DFT results

r²SCAN run on cobalt nickel silicide CoNi7Si8 (space group P-1), dilute Bi impurity finished: bismuth heat of solution = 2.56 eV, enthalpy of solution of Bi at saturation = 2.56 eV, volume change per Bi solute atom = 14.0 Å3